First-principles data

Compound  Space group  System  Functional  Average O 1s screening shift [eV]
LiNbO2  P63/mmc  element: O  DFT (r2SCAN)  1.09
Li₄Al₃NbO₈  P6₃/mmc, No. 194  -  DFT (r2SCAN)  2.13
YAuO2  R-3m  -  DFT (r2SCAN)  1.35